Computed values

We ran DFT (PBEsol) on Sc3RuIr2Ga3 [P-62m] (remark: doubtful) and found that its density of states within about 0.2 eV of the Fermi level is 0.767 states/eV per atom.
We ran TASK on K5AuBi2 [R-3m, No. 166] (remark: doubtful) and found that its hole mass (harmonic mean over directions) is 1.106 m_e.
When PdSeBr [C2/m] is calculated with rev-vdW-DF2, the mean electron effective mass is 0.45 m_e.
When Cr2AgCu [P4/mmm, No. 123] is calculated with DFT (PBEsol), the density is 8.591 g/cm³, the mean distance to the nearest neighbour is 2.527 Å, the lattice constant a is 3.574 Å, the lattice constant c is 4.168 Å and the mean distance from the Ag site to its 12 nearest neighbours is 2.672 Å.
When FeRu7 [Fm-3m] is calculated with SOGGA, the volume is 13.0 Å³/atom.
When Mg2YAsO6 [R3, No. 146] is calculated with rSCAN (remark: doubtful), the hole mass (harmonic mean over directions) is 4.180 m_e.
When Gd2WO6 [I-42m, No. 121] is calculated with DFT (PBEsol), the calculated band gap is 3.27 eV.
When ZrS2I2 [P-1, No. 2] (+0.5% (001) biaxial strain) is calculated with rev-vdW-DF2, the volume is 30.6 Å³/atom.
When lanthanum disilicate [C2/m, No. 12] is calculated with HSE06+BSE (remark: doubtful), the binding energy of the lowest direct exciton is 0.843 eV and the refractive index at 589 nm with excitons is 1.835. Experiment gives La2Si2O7 (phase not stated) a refractive index of 1.762 (at 589 nm, greatest principal value).
When cupric oxide [Cmce, No. 64] (shear strain of +1.5% between the [010] and [100] directions) is calculated with rev-vdW-DF2, the density of states within about 0.2 eV of the Fermi level is 0.764 states/eV per atom, the energy relative to the unstrained cell is 0.223 meV/atom and the shear stress is 0.239 GPa.
When In2Ga2GeO8 [C2/m, No. 12] (-3% biaxial strain in (001), no Poisson relaxation) is calculated with HSE06@PBE, the calculated band gap is 3.80 eV.
When LaAg2Sn2 [I4/mmm, No. 139] is calculated with DFT (r2SCAN), the volume is 24.7 Å³/atom.
When Cd5SeTe4 [I-4] is calculated with MACE-MPA-0 (machine-learned potential), the formation energy is -0.52 eV/atom.
When NiCo4Ge2 [R-3m, No. 166] (-1.5% (0001) biaxial strain) is calculated with SevenNet-l3i5 (machine-learned potential), the volume is 12.1 Å³/atom.
We ran DFT (LDA) on AuS2TaO7 [Cmcm, No. 63] (remark: doubtful: it includes the strain energy of another functional's geometry) and found that its formation energy is -1.65 eV/atom.
We ran PBEsol+DMFT on Co3Pt3Cu [Cm, No. 8] (shear strain of +2.25% between the [001] and [010] directions) and found that its largest lasting moment of a d shell in the paramagnet is 1.351 μB, its largest instantaneous moment of a d shell is 1.799 μB and its mass enhancement of the quasiparticles is 2.962.
We ran DFT (r2SCAN) on Sr5PbTe6 [P-31m, No. 162] and found that its bulk modulus is 36 GPa.
We ran HSE06@PBE on SnSi2O6 [C222, No. 21] (+1.2% (001) biaxial strain) and found that its calculated band gap is 5.22 eV.
When Ni12In2AlGa [I4/mmm, No. 139] is calculated with TM, the calculated band gap is 0.00 eV.
When Sn3Bi4 [P-43m] (at 2 GPa) is calculated with SCAN, the density of states within about 0.2 eV of the Fermi level is 0.154 states/eV per atom.
When YAu3O6 [C2/m, No. 12] is calculated with DFT (PBEsol), the formation energy is -1.09 eV/atom.
We ran hybrid DFT (HSE06) on Bi2LaAlO6 [R3, No. 146] and found that its formation energy is -2.13 eV/atom.
We ran DFT (PBEsol) on Hf3NbMn4 [Pmmm, No. 47] and found that its formation energy is -0.17 eV/atom.
We ran optB88-vdW on Mn6Bi2P [P-62m, No. 189] (spin polarization neglected) (remark: doubtful: it includes the strain energy of another functional's geometry) and found that its energy relative to the ferromagnetic start is 511.0 meV per Mn atom.